Computed values

- Fe4Co8SiGe3 in Pm-3m: GGA-PBEsol ΔHf -0.2 eV per atom
- SnGaBa2As in P2_1/m, #11: MACE-MPA-0 (machine-learned potential) volume per atom 36 Å^3/atom
- Al2GaPAs2 in Imm2, #44, (100) biaxial strain, ε = -2%: GW (G0W0@PBEsol) calculated band gap 1.7 eV
- PtNi3Co4 in P2/m, #10: r²SCAN N(E) within ~0.2 eV of EF 0.898 states/eV per atom, spin polarization near the Fermi level -69.47 %, largest on-site spin moment 2.078 μB
- LiBSe2 in I-42d, #122: SevenNet-l3i5 (machine-learned potential) compression modulus 44 GPa
- Pt2Np in Fd-3m, #227: PBEsol+SOC magnetic moment 1.2 μB per atom
- Mn2Ge in P6_3/mmc, #194: WC magnetic moment 1.3 μB per atom
- TaPt2Ni in Pmmn: GGA-PBEsol N(E) within ~0.2 eV of EF 0.513 states/eV per atom, Hill shear modulus 105.2 GPa, VRH Young's modulus 280.3 GPa, Poisson's ratio νH in the Hill approximation 0.332, vL (polycrystal) 4.781 km/s, transverse acoustic velocity vT in polycrystalline form 2.397 km/s
- In4SeS2 in R-3m, #166, constrained to the Bi4SeS2 lattice: DFT-LDA N(E) within ~0.2 eV of EF 0.345 states/eV per atom
- RuMn5 in Amm2, #38: r²SCAN N(E) within ~0.2 eV of EF 1.206 states/eV per atom
- PbAg6Mg5 in Immm, #71: r²SCAN compression modulus 67 GPa
- Sn2ZrHfO8 in Pm, #6: HSE calculated band gap 4.6 eV